- orthorhombic Ra2AgAu (Amm2): anisotropic Eliashberg theory in PBEsol T_c (aniso. Eliashberg) 0.0 K
- Ga4Se3S (Pm): r2SCAN with independent particles and vdW-DF-cx's gap, where absorption reaches 1 per μm absorption onset (α = 1 μm⁻¹) 1.65 eV
- trigonal MoTeSe (P-3m1): r2SCAN+D4 formation energy -0.51 eV per atom
- trigonal PdHfS4 (P-3m1), temperature: 300: Boltzmann equation in r2SCAN+rVV10 BTE-calculated mean phonon thermal conductivity κ_ph at 300 K using the r²SCAN functional 34.56 W/m·K, κ_lat along the lowest-conductivity axis (T = 300 K, BTE, r²SCAN) 1.36 W/m·K, r2SCAN+rVV10 anisotropy ratio (max/min) of the lattice thermal conductivity at 300 K 37.5, mean fractional phonon linewidth ⟨Γ/ω⟩ at T = 300 K from vdW-corrected r²SCAN 1.4 %, wave-like tunneling fraction of the lattice thermal conductivity at 300 K from the Boltzmann transport equation with r2SCAN 0.0 %
- tetragonal Cs2CdCl2F2 (I4/mmm): the Bethe-Salpeter equation (on r2SCAN's bands) first bright exciton's total oscillator strength 1.11 per nm³, exciton singlet–triplet splitting 421.2 meV, f_osc (first bright exciton, optimal polarization) 1.7 per nm³, lowest singlet exciton binding energy from the Bethe–Salpeter equation 1.058 eV, energy of the first bright exciton relative to the lowest singlet exciton 54 meV, energy difference ΔE between the first non-dark singlet state and the lowest singlet state 54 meV
- orthorhombic YPdH3 (Cmcm): r²SCAN formation energy -0.61 eV per atom
- LiTiNb2In2 (P4/mmm): r²SCAN cell volume per atom 18.7 A^3/atom
- tetragonal AgInSiS4 (I-4): r²SCAN formation energy -0.66 eV per atom